Calculated properties

We ran HSE06 on r²SCAN+rVV10 geometries on a parallel bilayer of GaSe in AbbA BccB stacking (sites lettered from the bottom, anions in capitals, in an applied vertical field D/ε0, positive upward, atoms held fixed) (remark: not checked against measurements) and found that its calculated E_gap under a -2 V/nm applied field is 2.391 eV, its calculated E_gap under a 0 V/nm applied field is 2.464 eV and its calculated E_gap under a 2 V/nm applied field is 2.383 eV.

When 3R-stacked bilayer MoS2 (AbA BcB) (sites lettered from the bottom, anions in capitals, in an applied vertical field D/ε0, positive upward, atoms held fixed) is calculated with HSE06 on r²SCAN+rVV10 geometries (remark: not checked against measurements), the calculated E_gap under a -2 V/nm applied field is 1.637 eV, the calculated E_gap under a 0 V/nm applied field is 1.715 eV and the calculated E_gap under a 2 V/nm applied field is 1.577 eV.